DFT results

orthorhombic Sn3Rh3Fe2Ti2Hf in #44 by r2SCAN → magnetic moment 0.00 μB per atom
cubic Sn4Zn3Ir2Sc4 in #215 by r²SCAN+rVV10 → magnetic moment 0.00 μB per atom
tetragonal In2Mn3Cr3 in #123 by r2SCAN → magnetic moment 0.04 μB per atom
trigonal BeMgTe2 in #143 by r²SCAN+rVV10 → magnetic moment 0.00 μB per atom
hexagonal NbTeF2 in #191 by r²SCAN+rVV10 → magnetic moment 0.00 μB per atom
orthorhombic vanadium(II) phosphate (V3(PO4)2) in #64 by r²SCAN+U → magnetic moment 0.00 μB per atom
orthorhombic PdNiO3 in #65 by r2SCAN → magnetic moment 0.04 μB per atom
Mn2IrPd5 in P4/mmm by r2SCAN → magnetic moment 0.00 μB per atom
orthorhombic RhPS in #29 by r2SCAN → magnetic moment 0.00 μB per atom
orthorhombic RuFeP3 in #62 by r²SCAN+rVV10 → magnetic moment 0.00 μB per atom
monoclinic technetium dinitride (TcN2) in #14 by r2SCAN → magnetic moment 0.00 μB per atom
ZnCoB2O5 in P-1 by r²SCAN+U → magnetic moment 0.00 μB per atom